Simulation summary

Sc₇B₈O₃ [P3̄m1] | r2SCAN meta-GGA | G 176 GPa | Young modulus 404 GPa
SnY₂Te₄ [P4/mmm] | r2SCAN+rVV10 | G 27 GPa | Young modulus 69 GPa
ZnBa₂F₆ [I4/mmm] | r2SCAN meta-GGA | G 31 GPa | Young modulus 80 GPa
Bi₃Ho₈O₈Te [C2/m] | r2SCAN meta-GGA | G 38 GPa | Young modulus 98 GPa
orthorhombic MgGeN₂ | r2SCAN meta-GGA | G 92 GPa | Young modulus 232 GPa
AsOCl [P2₁2₁2₁] | r2SCAN+rVV10 | G 11 GPa | Young modulus 25 GPa
Y₇LaSr₈Te₄S₁₂ [R3m] | GGA-PBEsol | G 41 GPa | Young modulus 102 GPa
SnP [P3̄m1] | r2SCAN meta-GGA | G 25 GPa | Young modulus 64 GPa
Na2MgSnS4 [P2/m] | r2SCAN+rVV10 | G 36 GPa | Young modulus 89 GPa
Y₅SrP₂S₄ [P6₃/mmc] | r2SCAN meta-GGA | G 54 GPa | Young modulus 134 GPa
MgThAsN [R3̄m] | r2SCAN meta-GGA | G 48 GPa | Young modulus 121 GPa
ThCaH₄ [P4/mmm] | GGA-PBEsol | G 32 GPa | Young modulus 82 GPa